DFT results

(101)-oriented alpha-cristobalite SiO<sub>2</sub> with 4.9 surface NH<sub>2</sub> sites per nm², band of the Si-N stretch of NH bonded to Hf and Si (mixed with the motion of the slab's own bonds; bend of NH bonded to Hf and Si; one mode per cell) at the reacting site after the step N-H* + Hf(NEtMe)4 → N-Hf(NEtMe)3* + HNEtMe, supercell cross-section 1.6 nm²
functional: DFT-PBEsol
remark: one of several forms of this termination; the product may have lower forms
average length of the bonds undergoing the stretching vibration: 1.700 Å

amorphous Si<sub>3</sub>N<sub>4</sub> surface carrying 4.3 × 10¹⁴ NH<sub>2</sub>/cm² and 4.3 × 10¹⁴ NH/cm², band of the antisymmetric N-H stretch of hydrogen-bonded NH2 bonded to Si (one mode per cell), supercell cross-section 1.2 nm²
functional: rev-vdW-DF2
remark: one small patch, and a learned potential made the glass
average length of the bonds undergoing the stretching vibration: 1.017 Å

otherwise H-saturated Si(110) surface, band of the Si-H stretch of SiH3 bonded to Si (one mode per cell) at the reacting site after the step SiH3Cl(g) → SiH3* + Cl* (at two bonded surface atoms (bare Si and bare Si)), supercell cross-section 1.3 nm²
functional: rev-vdW-DF2
remark: the product may have lower forms
average length of the bonds undergoing the stretching vibration: 1.491 Å